Simulation summary

compound	symmetry	case	functional	remark	result
KScRu2O6(100) surface	Imm2	11.3 Å thick film	PBEsol	-	magnetic moment per atom 0.06 μB/atom
SnTiNb2S8	Cm	sheet, 2L	HSE06+D3(BJ)	-	work function Φ 5.97 eV
Ti3Mo2Pt	P4/mmm	V_Ti× (next to 4 Mo, 4 Pt and 6 Ti), 24-atom supercell	PBEsol	-	DOS within ~0.4 eV of EF 1.045 states/eV per atom
TiP2O6F2	P-3m1	-	r2SCAN+D3(BJ)	doubtful	electron effective mass m* 1.48 m₀